First-principles data

Within r2SCAN ΔSCF on r2SCAN+rVV10 geometries, a surface Zr atom (bonded to 6 O, and to N of the adsorbate; 1.5 Å below the adsorbate-free surface's top heavy atom) beside intact adsorbed SiH2(NEt2)2 on hydroxylated monoclinic ZrO2(-111) surface (4.5 bridging OH/nm²) (areal coverage of 0.75 per square nanometer) (remark: its lab check passed, but had no case like this; its calibration, in a metal, may not carry over; a bond of the surface opens; less sure for a transition metal in a compound) is found to have an EB(Zr 3d5/2) (adsorbate-free surface E_vac = 0, calibrated to one experimental line) of 185.91 eV.